First-principles data

PBEsol predicts that Hf2SnSe4Te2 (space group P3m1) has a density of states within about 0.2 eV of the Fermi energy of 0.189 states/eV per atom.